Calculated properties

formula & symmetry & system & functional & remark & result \\
\hline
LuScMn$_{2}$Ru$_{2}$Si$_{4}$ & C222 & - & DFT-r2SCAN & - & formation energy per atom -0.8 eV per atom \\
TaNbCr3Co & P2/m & 1 + 1 superlattice & MACE-MPA-0 (machine-learned potential) & - & bulk elastic modulus 198 GPa \\
WPt2Pd2 & C2/m & - & DFT-r2SCAN & - & electronic DOS in a window of about ±0.4 eV centered on the Fermi energy 0.683 states/eV per atom \\
Zr$_{2}$WGe$_{2}$ & P4/mbm & - & DFT-r2SCAN & - & formation energy per atom -0.7 eV per atom \\
SrH$_{2}$S$_{2}$ & - & ultrathin sheet, two layers, turned 180°, H over H & DFT (LDA) & - & interlayer binding energy of the bilayer 0.043 J/m² \\
PtMn$_{2}$Ni$_{2}$ & P4/m & 1 + 1 superlattice & DFT-r2SCAN & doubtful: two programs disagree under PBEsol & refractive index n (λ = 589 nm) 3.038 \\
YSiGe & P2/c & 2 + 2 superlattice & HSE12s & - & electronic DOS in a window of about ±0.4 eV centered on the Fermi energy 0.310 states/eV per atom \\
CuNi & P-3m1 & 2 + 2 superlattice & PBEsol+SOC & - & magnetization M 0.2 μ_B/atom \\